Computed values

r2SCAN with HSE06 band edges predicts that substitutional Ho on the Cd site in CdPtGeO5 (C2/c, no. 15) (in equilibrium with the phases into which the crystal would decompose) (remark: further charges may be stable) has a defect formation energy at the valence band maximum (q = +1) of 0.24 eV and a defect formation energy at the valence band maximum (q = 0) of 1.99 eV.
hybrid DFT (HSE06) predicts that the (011) surface of SrAg2SiSe4 (I222) (ending in half a plane of Sr over Se, from the bulk band edges) has a conduction band minimum below the vacuum level of 2.46 eV.
hybrid DFT (HSE06) gives substitutional C on the O site in V2O3(SeO3)2 (P2_1/c, no. 14) (site 4e at 0.06 0.54 0.84) (remark: further charges may be stable) a (4+/+) CTL above the VBM of 1.87 eV and a (4+/+) CTL below the CBM of 1.44 eV.
hybrid DFT (HSE06) gives Al on Zn's site next to a vacancy of Se in zinc-blende ZnSe (F-43m) a binding energy Eb (> 0 is attractive) for (Al_Zn–V_Se)[3+] formed from Al_Zn[+] + V_Se[2+] of -1.38 eV and a binding energy Eb (> 0 is attractive) for (Al_Zn–V_Se)[+] formed from Al_Zn[+] + V_Se[0] of -0.06 eV.
DFT (r2SCAN) predicts that a neutral Ca-site vacancy in CaGe2O5 (P-1, no. 2) (Ca-rich) has an energy of formation of 10.52 eV.
PBE0 gives Ti on Hf's site next to a vacancy of Si in HfSiO4 (I41/amd) (remark: the host may rearrange around Ti_Hf–v_Si(-5); Ti_Hf–v_Si(-5) may not be converged; Ti_Hf–v_Si can rearrange into a lower defect; v_Si(-4) may not be converged; v_Si can rearrange into a lower defect) a binding energy Eb (> 0 is attractive) for (Ti_Hf–V_Si)[5−] formed from Ti_Hf[−] + V_Si[4−] of -0.89 eV.
r2SCAN with HSE06 band edges predicts that a Ge interstitial in PtIn6Ge2O9 (Fm-3m, no. 225) (remark: further charges may be stable) has a (4+/2+) CTL above the VBM of 0.88 eV, a (4+/2+) CTL below the CBM of 1.66 eV, a (2+/0) CTL above the VBM of 1.68 eV and a (2+/0) CTL below the CBM of 0.87 eV.
DFT (r2SCAN) gives the (001) CaIrSn2 surface (Cmcm, no. 63) (Sn termination above CaIr) a workfunction of 4.07 eV.